DFT results

We ran PET-OMAD-S (machine-learned potential) on Rb2CaMgSb2 (space group P-4m2) and found that its lowest zone-centre optic mode frequency (negative when imaginary) is 58.37 cm^-1, its average lattice thermal conductivity at 300 K is 1.320 W/(m K), its lattice contribution to the thermal conductivity normal to the c axis at 300 K is 1.512 W/(m K), its κ_L along the c axis at 300 K is 0.936 W/(m K) and its average κ_L at 300 K (isotopically pure) is 1.334 W/(m K). When tetragonal CrMoNi8 (space group #83) is calculated with DFT-HSE06, the lowest zone-centre optic mode frequency (negative when imaginary) is 145.0 cm^-1. We ran DFT-HSE06 on monoclinic Sr2AgAuO4 (space group #12) ((100) biaxial strain, ε = +1%) and found that its lowest zone-centre optic mode frequency (negative when imaginary) is 62.79 cm^-1. We ran PET-MAD-S 1.6+D3(BJ) (machine-learned potential) on Ga7AlAs7P (space group R3m) and found that its lowest zone-centre optic mode frequency (negative when imaginary) is 31.60 cm^-1. We ran DFT-PBEsol on monoclinic titanium dioxide (TiO2) (space group #12) (keeping the ZrO2 lattice) and found that its lowest zone-centre optic mode frequency (negative when imaginary) is -297.8 cm^-1, its direction-averaged optical dielectric constant is 6.219 and its direction-averaged n(0) is 2.494. In the lab, unstrained TiO2 (anatase, I41/amd) shows a refractive index of 2.6 (at 589 nm, single value). In the lab, unstrained TiO2 (rutile, P42/mnm) shows an electronic permittivity of 7.33 (low temperature). When Pt2CuAl (space group P4/mmm) is calculated with HSE12, the lowest zone-centre optic mode frequency (negative when imaginary) is 105.9 cm^-1. When orthorhombic Sc4Sb3Se (space group #25) is calculated with DFT-HSE06, the lowest zone-centre optic mode frequency (negative when imaginary) is 77.18 cm^-1. We ran DFT-r2SCAN on cubic MgLaYAl (space group #216) and found that its lowest zone-centre optic mode frequency (negative when imaginary) is 139.5 cm^-1. We ran DFT-r2SCAN on K2S2O5 (space group P21/m) (-2.25% biaxial strain in the (001) plane, other dimensions held) and found that its lowest zone-centre optic mode frequency (negative when imaginary) is 58.20 cm^-1. We ran DFT-PBEsol on trigonal PbHgS2 (space group #156) (keeping the CdHgS2 lattice) and found that its lowest zone-centre optic mode frequency (negative when imaginary) is -44.41 cm^-1. We ran DFT-PBEsol on trigonal WSi5C6 (space group #156) and found that its lowest zone-centre optic mode frequency (negative when imaginary) is 73.39 cm^-1. When L12 Ni3Fe (space group Pm-3m) is calculated with DFT-r2SCAN, the lowest zone-centre optic mode frequency (negative when imaginary) is 215.6 cm^-1. When InGa2SbN4 (space group R3m) is calculated with DFT-HSE06, the lowest zone-centre optic mode frequency (negative when imaginary) is -66.75 cm^-1. When tetragonal ordered Mg0.2Hg0.8Se0.8Te0.2 (space group #119) is calculated with vdW-DF2, the lowest zone-centre optic mode frequency (negative when imaginary) is 10.65 cm^-1. When rhombohedral PbCdSe2 (space group #160) (keeping the PbHgSe2 lattice) is calculated with rVV10, the lowest zone-centre optic mode frequency (negative when imaginary) is 21.15 cm^-1. When trigonal Ga3SbN3As (space group #156) is calculated with MACE-MPA-0 (machine-learned potential), the lowest zone-centre optic mode frequency (negative when imaginary) is -29.52 cm^-1. When CuAu-I Ga0.5Al0.5As is calculated with DFT-PBEsol, the lowest zone-centre optic mode frequency (negative when imaginary) is 83.45 cm^-1, the average lattice thermal conductivity at 300 K is 37.09 W/(m K), the lattice contribution to the thermal conductivity normal to the c axis at 300 K is 38.10 W/(m K), the κ_L along the c axis at 300 K is 35.08 W/(m K) and the average κ_L at 300 K (isotopically pure) is 37.59 W/(m K). Experiment gives Ga0.5Al0.5As (alloy, F-43m) a thermal conductivity of 11 W/(m K) (alloy). We ran DFT-PBEsol on tetragonal RuIr2Cu (space group #123) and found that its lowest zone-centre optic mode frequency (negative when imaginary) is 114.3 cm^-1, its 300 K lattice-scattering resistivity in the basal plane is 8.752 μΩ-cm, its phonon-limited electrical resistivity ρ_c at 300 K is 11.95 μΩ-cm, its electron-phonon mass enhancement parameter λ is 0.430 and its average distance an electron travels between collisions at 300 K is 6.944 nm. We ran MACE-MPA-0 (machine-learned potential) on orthorhombic HfSi2GeSe8 (space group #35) and found that its lowest zone-centre optic mode frequency (negative when imaginary) is -102.8 cm^-1. When tetragonal ordered W0.5Mo0.5Pt (space group #139) is calculated with PET-OMAD-S (machine-learned potential), the lowest zone-centre optic mode frequency (negative when imaginary) is 106.1 cm^-1. When tetragonal Li2BeSnS4 (space group #82) is calculated with DFT-r2SCAN, the lowest zone-centre optic mode frequency (negative when imaginary) is 127.2 cm^-1, the direction-averaged optical dielectric constant is 4.723, the direction-averaged n(0) is 2.173 and the birefringence Δn (n_e − n_o) is 0.079. When CaGa2P2O7 (space group R32) is calculated with DFT-r2SCAN, the lowest zone-centre optic mode frequency (negative when imaginary) is 54.41 cm^-1, the direction-averaged optical dielectric constant is 3.010, the direction-averaged n(0) is 1.735 and the birefringence Δn (n_e − n_o) is -0.072. When tetragonal Y2AgSn (space group #123) is calculated with DFT-PBEsol, the lowest zone-centre optic mode frequency (negative when imaginary) is 34.95 cm^-1. When Hf3C2O (space group P-3m1) is calculated with DFT-HSE06, the lowest zone-centre optic mode frequency (negative when imaginary) is 95.37 cm^-1.